{"compound": "MoOCl₂* → MoCl₂* + O* on Mo(110)", "method": "r²SCAN+rVV10//rev-vdW-DF2", "remark": "the same calculation in rev-vdW-DF2 missed its lab check; the saddle has no imaginary mode on a rigid slab", "activation energy from the adsorbed reactant [eV]": 0.15}
{"compound": "extra Lu atom adsorbed on the terminating Lu layer of CrB-type LuSi(010)", "system": "bulk-truncated surface, most stable termination", "method": "RPBE", "remark": "the same calculation in r2SCAN missed its lab check on pure metals' adatoms; uses lower magnetic states in which it wasn't relaxed; this ideal face wouldn't be stable in equilibrium", "migration energy along [001] [eV]": 0.48, "E_a of diffusion ∥ [001], formation energy included, stoichiometric crystal at 300 °C [eV]": 2.66, "E_m (⊥ [001]) [eV]": 0.92, "sum of formation and migration energies for diffusion across [001], stoichiometric composition at 300 °C [eV]": 3.10}
{"compound": "Si-substituted HfO₂ with the tetragonal P42/nmc structure and an Si cation fraction of 6.25%", "system": "ε_xx = ε_yy = +2% referred to the polar phase's (111) plane, this phase's own lowest-energy orientation, one SQS realization, Hf₃₀Si₂O₆₄", "method": "HSE06 on r²SCAN+rVV10 geometries", "remark": "the same calculation in r2SCAN+rVV10 missed its lab check; the polar phase is strongly distorted; the tetragonal cell is distorted, and is tetragonal only on average", "energy relative to the polar orthorhombic Pca2_1 film [meV per formula unit]": -27.6}
{"compound": "amorphous 1:1:2 indium-gallium-zinc oxide", "system": "O atom (bonded to 1 Ga and 2 Zn; 3.94 Å from the defect) at an O vacancy holding one H (charge +1; as H on metal; the missing O was bonded to 2 In and 2 Zn; nearest metals Zn at 1.8 Å, In at 2.1 Å, In at 2.3 Å, Zn at 2.5 Å and In at 3.1 Å)", "method": "HSE06 on r²SCAN geometries", "remark": "such values missed their lab check; a learned potential made the glass; the sign means little, as η is near 1", "NQCC C_Q for ¹⁷O [MHz]": 4.72}
{"compound": "the aqueous oxidation of the Si-H bond of Si-H at a corner of a ten-atom cage cut from silicon and capped with H, as on a (111) face (a cluster model of silicon) by peracetic acid", "system": "3 further explicit waters, etchant at 1 mol/L, one-step oxidation", "method": "r²SCAN-D4/SMD//B3LYP-D4", "remark": "this method missed its lab check; the change with temperature is unreliable; B3LYP-D4 and ωB97M-V disagree, so the saddle may be misplaced", "log10 of the Eyring rate constant per bond (s⁻¹) at 80 °C and 1 M etchant": 1.1}
{"compound": "amorphous In-Ga-Zn oxide (In:Ga:Zn = 5:1:3)", "system": "O atom (bonded to 4 In; 3.32 Å from the defect) at interstitial H (charge -1; as a hydroxyl; nearest metals Zn at 2.4 Å, In at 2.5 Å, In at 2.6 Å, In at 2.9 Å and In at 3.1 Å)", "method": "r2SCAN", "remark": "such values missed their lab check; a learned potential made the glass; it may ionize in a larger cell; metals trap two of the electrons, and in HSE06 such forms are almost never as stable as charge +1; includes a lasting rearrangement of the glass", "NQCC C_Q for ¹⁷O [MHz]": -2.60, "electric field gradient asymmetry parameter": 0.60}
{"compound": "bare Ru(0001)", "system": "S atom (in C2H5S; bonded to C, and to 3 Ru of the surface) of the adsorbed product of the step EtSH → SEt* + H* (EtSH dissociates at a bond to H), coverage 0.99 per nm²", "method": "r²SCAN+rVV10", "remark": "the product may have lower forms", "internuclear distance of the sulfur-carbon bond [Å]": 1.84, "shortest S(adsorbate)–Ru(surface) bond length [Å]": 2.27, "longest S–Ru bond length to the surface [Å]": 2.29, "height above the topmost non-hydrogen atom of the adsorbate-free surface [Å]": 1.7}
{"compound": "amorphous SiO₂ with 4.1×10¹⁴ OH/cm²", "system": "reaction O-H* + HfCp(OMe)3 → O-Hf(C5H5)(OMe)2* + MeOH (HfCp(OMe)3 = (cyclopentadienyl)trimethoxohafnium), slab cell with a surface area of 1.45 nm²", "method": "optB88-vdW//r²SCAN+rVV10", "remark": "not checked against measurements; one patch of a glass that a learned potential made; the slab has a lower form", "reaction energy from the separated reactants to the adsorbed products [eV]": -1.89, "ΔE_r for non-interacting reactants going to non-interacting products [eV]": -1.27, "byproduct desorption energy, E_des [eV]": 0.62}
{"compound": "3C-carborundum", "system": "Sr(C) defect, N_defect = 1e20 cm^-3, charge state +4, free-carrier scattering omitted", "method": "HSE06 (partly with r²SCAN force constants) + T-matrix and Boltzmann transport", "remark": "the same calculation in r2SCAN missed its lab check on dopants that give free carriers; the defect's scattering is probably a little low; from a small supercell, whose images affect the defect strongly; rough, as an atom is too loosely held to be harmonic", "lattice thermal conductivity (T = 300 K, boundary mean free path Λ_b = 20 nm) [W m-1 K-1]": 26.4, "lattice thermal conductivity (T = 300 K, boundary mean free path Λ_b = 100 nm) [W m-1 K-1]": 55.5, "lattice thermal conductivity (T = 300 K, boundary mean free path Λ_b = 1000 nm) [W m-1 K-1]": 98.8}
{"compound": "gaseous ReO2(NH2)⁻", "system": "anion of: amidodioxorhenium", "method": "ωB97M-V//ωB97X-D3(BJ)", "spin multiplicity of the ground state": 2}
{"compound": "amorphous 1:3:2 indium-gallium-zinc oxide", "system": "Ga atom (bonded to 4 O; 3.20 Å from the defect) at an O vacancy holding one H (charge -1; as H on metal; the missing O was bonded to 1 Ga and 3 Zn; nearest metals Ga at 1.6 Å, Zn at 1.6 Å, Ga at 2.0 Å, Ga at 3.2 Å and Ga at 3.3 Å)", "method": "r2SCAN", "remark": "not checked against measurements; a learned potential made the glass; it may ionize in a larger cell; metals trap two of the electrons, and in HSE06 such forms are almost never as stable as charge +1; without the cell's charged background, about 0.2 eV higher per unit of positive charge; with the core hole its sign may differ", "initial-state gallium 1s core-electron binding energy minus its mean value in the film without defects [eV]": -0.17, "initial-state Ga 1s core-level binding energy shift relative to the same atom in the defect-free structure [eV]": -0.04}
{"compound": "Si–Sn bond oxidation in SiH₂(OH)-SnH₃ (SiGeSn cluster model) by aqueous H₂O₂", "system": "microsolvated by 3 additional H2O, c(etchant) = 1 mol/L, oxidation in multiple steps", "method": "PBE0-D3(BJ)/SMD//B3LYP-D4", "remark": "this method missed its lab check", "Gibbs free energy of association of the separated reactants into the reactant complex at 25 °C [kJ mol⁻¹]": 17.0, "ΔG(separated reactants → TS1) at 25 °C for Si–Sn cleavage with Si–O formation and H transfer [kJ mol⁻¹]": 55.9, "Gibbs free energy of the intermediate (bond cleaved, new group on the central atom) relative to the separated reactants at 25 °C [kJ mol⁻¹]": 48.9, "Gibbs energy of the second transition state relative to the separated reactants (Sn-O forms, O-O breaks and H transfer, 25 °C) [kJ/mol]": 73.6, "Gibbs energy ΔG of the post-reactive complex relative to the reactants at infinite separation (25 °C) [kJ mol⁻¹]": -425.4}
{"compound": "tBuOH adsorbed on bare anatase TiO2(101)", "system": "adsorbed without dissociation, 0.86/nm²", "method": "r²SCAN+rVV10", "net Bader charge of the adsorbate [e]": 0.07, "vacuum energy level shift on adsorption [eV]": -0.82}
{"compound": "B₄C (tetraboron carbide)", "space_group": "Cm", "system": "Cuᵢ defect", "method": "r²SCAN with HSE06 band edges", "remark": "a lower state may be missing; less sure for a partly filled d or f shell; the host's gap may be too narrow", "(+1/-1) level relative to the valence band maximum [eV]": 3.05, "(+1/-1) level's depth below the conduction band minimum [eV]": 0.75}
{"compound": "gas-phase ligand-exchange reaction WOF₄ + BH₃ → WH(O)F₃ + BH₂F", "method": "transition-state theory with Eckart tunneling on ωB97M-V//ωB97X-D3(BJ)", "remark": "not checked against measurements; in ωB97M-V at 300 °C it's limited by collisions, so only an upper bound; overstated, as the saddle lies below the reactants; a second search found a slower path, over a saddle", "log10 rate constant (cm3 molecule-1 s-1, 100 °C, high-P limit)": -9.2, "log10 rate constant (cm3 molecule-1 s-1, 200 °C, high-P limit)": -9.2, "log10 rate constant (cm3 molecule-1 s-1, 300 °C, high-P limit)": -9.4, "log10 rate constant (cm3 molecule-1 s-1, 400 °C, high-P limit)": -9.6}
{"compound": "gas-phase dissociative ionization e⁻ + c-C2H4O → C2H3O⁺ (SMILES [CH]1CO1) + H + 2 e⁻", "system": "parent molecule: ethylene oxide", "method": "ωB97M-V//ωB97X-D3(BJ)", "thermochemical threshold at 0 K [eV]": 11.90}
{"compound": "amorphous HfO₂ with 6.7×10¹⁴ OH/cm²", "system": "reaction Hf(NEtMe)4 → HfC12H32N4(H)* (in which the surface's O-H bond parts, with what it took from the surface in brackets; Hf(NEtMe)4 = tetrakis(ethylmethylamido)hafnium) at a full inhibitor layer of aniline (bound by aniline + OH* → C6H6N* + H2O; 4.2 per nm²), less one molecule per cell,, slab cell with a surface area of 1.19 nm²", "method": "r²SCAN+rVV10", "remark": "one patch of a glass that a learned potential made", "transition-state N–H distance (reacting atoms) [Å]": 1.44, "transition-state O–H distance (reacting atoms) [Å]": 1.14, "transition-state Hf–O distance (reacting atoms) [Å]": 4.32}
{"compound": "amorphous Ta2O5 with 4.7 OH per nm²", "system": "reaction Hf(NMe2)4 → Hf(NMe2)3* + NMe2* (Hf(NMe2)4 = tetrakis(dimethylamido)hafnium), 1.27 nm² cell", "method": "r²SCAN+rVV10", "remark": "this method missed its lab check on barriers; crowded by its periodic images; one patch of a glass that a learned potential made; the slab has a lower form", "energy barrier with respect to the adsorbed state [eV]": 0.30, "TS energy relative to separated reactants [eV]": -1.91}
{"compound": "the reaction HCl* → Cl* + H* on Si-terminated C49-TiSi2(021) (axes a < c < b)", "method": "RPBE//rev-vdW-DF2", "activation energy from the adsorbed reactant [eV]": 0.18, "apparent activation barrier, referenced to the gas-phase reactant [eV]": 0.17}
{"compound": "gas-phase dissociative ionization e⁻ + SiH2(py) → SiH2⁺ + pyridine + 2 e⁻", "system": "py: pyridine", "method": "PBE0-D3(BJ)//ωB97X-D3(BJ)", "remark": "not checked against measurements", "thermochemical threshold at 0 K [eV]": 10.38}
{"compound": "Al-substituted m-phase Hf₀.₅Zr₀.₅O₂ (P21/c) with an Al cation fraction of 6.25% and a compensating O-vacancy fraction of 1.56%", "system": "ε_xx = ε_yy = -2% referred to the polar phase's (001) plane, this phase's own lowest-energy orientation, one SQS realization, Hf₁₅Zr₁₅Al₂O₆₃", "method": "HSE06 on r²SCAN+rVV10 geometries", "remark": "not checked against measurements", "energy relative to the polar orthorhombic Pca2_1 film [meV per formula unit]": -46.3}
{"compound": "amorphous In-Ga-Zn oxide (In:Ga:Zn = 4:2:3)", "system": "Ga atom (bonded to 4 O at 1.84 to 1.90 Å) (the higher in coupling of 2 such), defect-free, quenched sample 1", "method": "HSE06 on r²SCAN geometries", "remark": "such values missed their lab check; a learned potential made the glass", "nuclear quadrupole coupling constant C_Q of ⁷¹Ga [MHz]": -13.6}
{"compound": "gaseous Fe(CO)3(OH2)⁺", "system": "quartet, cation of: aquatricarbonyliron", "method": "ωB97X-D3(BJ)", "remark": "a ground state's spin is unsure", "net atomic charge of iron in the Hirshfeld scheme [e]": 0.22, "minimum Hirshfeld charge on a single CO ligand [e]": 0.16, "maximum Hirshfeld ligand charge q_max(CO) [e]": 0.17, "Hirshfeld charge on the aqua ligand [e]": 0.29, "Hirshfeld N_α − N_β for the Fe atom": 2.80, "minimum Hirshfeld spin population on a single CO ligand": 0.04}
{"compound": "amorphous 4:1:1 indium-gallium-zinc oxide", "system": "O atom (bonded to 2 In and 1 Ga; 2.62 Å from the defect) at interstitial H (charge -1; as H on metal; nearest metals In at 1.8 Å, In at 2.0 Å, In at 2.4 Å, In at 3.2 Å and In at 3.6 Å)", "method": "LAK on r²SCAN geometries", "remark": "such values missed their lab check; a learned potential made the glass; the structure isn't a minimum in HSE06; usually not the lowest form at this charge; includes a lasting rearrangement of the glass", "NQCC C_Q for ¹⁷O [MHz]": 4.68}
{"compound": "intermediate of the gas-phase ligand exchange Mo(CH2CHCH2)Cp(CO)2 + AlCl3 → MoCpCl(CO)2 + Al(CH2CHCH2)Cl2", "system": "singlet, with both the reactant and the product bonds", "method": "r²SCAN-D4//ωB97X-D3(BJ)", "remark": "not checked against measurements", "ΔH(298 K) relative to separated reactants [kJ mol⁻¹]": -29.5}
{"compound": "alpha-gallium mononitride", "system": "Fᵢ–O(N) center, charge +1, spin 1/2, about C1 symmetry, nucleus: F with 1 Ga at 1.84 Å, part of the defect, 2.18 Å from the atom with the most spin", "method": "HSE06", "remark": "this charge is never the stable one", "local spin population from Voronoi analysis [electrons]": 0.060, "N_s↑ − N_s↓ in the atom's PAW sphere [electrons]": 0.003, "integrated p spin density inside the atomic PAW sphere [electrons]": 0.051}
{"compound": "7L-MoS₂ in the AbA/BcB/CaC/AbA/BcB/CaC/AbA stacking configuration", "system": "stacking order: bottom → top, anions: uppercase", "method": "r²SCAN+rVV10", "remark": "not checked against measurements", "mean on-site electrostatic potential of layer 5 with respect to that of layer 4 (layers labeled from the bottom) [mV]": -56.9, "2D electron density gained by layer 5 from layer 4 beneath it [×10¹² cm⁻²]": 1.78, "mean on-site electrostatic potential of layer 6 with respect to that of layer 5 (layers labeled from the bottom) [mV]": -56.8, "2D electron density gained by layer 6 from layer 5 beneath it [×10¹² cm⁻²]": 1.77, "mean on-site electrostatic potential of layer 7 with respect to that of layer 6 (layers labeled from the bottom) [mV]": -62.3, "2D electron density gained by layer 7 from layer 6 beneath it [×10¹² cm⁻²]": 1.83}
{"compound": "diamond cubic elemental silicon", "system": "Feᵢ–Al(Si) center, charge +1, spin 2, about Cs symmetry, nucleus: Si with 4 Si at 2.34 to 2.36 Å, 4.81 Å from the atom with the most spin, mean of 2 alike", "method": "r²SCAN on HSE06 geometries", "remark": "the isotropic part lacks core polarization", "Fermi-contact hyperfine coupling a for silicon-29 [MHz]": -3.89, "anisotropic ²⁹Si hyperfine constant b (A∥ = a + 2b) [MHz]": -1.46}
{"compound": "AlN (aluminium nitride)", "space_group": "P6₃mc", "system": "P_N at the (101̄0) IDB* inversion domain boundary, charge state 0", "method": "HSE06 on r²SCAN geometries", "remark": "not checked against measurements", "E_seg at the site nearest the fault plane, negative for binding [eV]": 0.126, "minimum segregation energy among sites near the fault, negative if attractive [eV]": -0.029}
{"compound": "the gas-phase reaction BH2F → BHF + H", "method": "a collision-limit estimate on ωB97M-V//PBE0-D3(BJ)", "remark": "not checked against measurements", "log10 of the upper limit to the high-pressure-limit rate constant (s⁻¹) at 200 °C": -31.8, "log10 of the upper limit to the high-pressure-limit rate constant (s⁻¹) at 300 °C": -23.2, "log10 of the upper limit to the high-pressure-limit rate constant (s⁻¹) at 400 °C": -17.2}
{"compound": "the gas-phase ion-pair formation e⁻ + AlCl2(SH) → AlCl2⁺ + SH⁻ + e⁻", "method": "PBE0-D3(BJ)//ωB97X-D3(BJ)", "remark": "not checked against measurements", "thermochemical threshold at 0 K [eV]": 9.62}
{"compound": "the reaction Mo(N(CH3)2)4(g) + Si2H6(g) → MoSi2(s) + 4 HN(CH3)2(g) + H2(g)", "method": "ωB97M-V with measured sublimation enthalpies and rev-vdW-DF2's formation energy of the solid", "remark": "this method missed its lab check", "enthalpy change of the reaction at 298 K [eV]": -4.35}